{"compound": "corundum (Al2O3)", "system": "substitutional Ga impurity at the Al site paired with a Cu interstitial, charge 0, spin 1/2, about C3 symmetry, nucleus: Al with 6 O at 1.85 to 2.00 Å, 2.79 Å from the atom with the most spin, mean of 3 alike", "method": "DD-PBE0 on HSE06 geometries", "remark": "this charge is never the stable one; the isotropic part lacks core polarization", "a_iso(²⁷Al) [MHz]": -3.01, "axial part b of the aluminum-27 hyperfine interaction (A∥ = A_iso + 2b) [MHz]": 0.45}
{"compound": "AlN", "system": "substitutional Ir impurity at the Al site, charge -1, spin 3/2, about C3v symmetry, nucleus: Al with 4 N at 1.88 to 1.90 Å, 5.3 Å from the atom with the most spin, mean of 6 alike", "method": "HSE06", "remark": "the isotropic part lacks core polarization", "a_iso(²⁷Al) [MHz]": 1.08, "axial part b of the aluminum-27 hyperfine interaction (A∥ = A_iso + 2b) [MHz]": 0.16}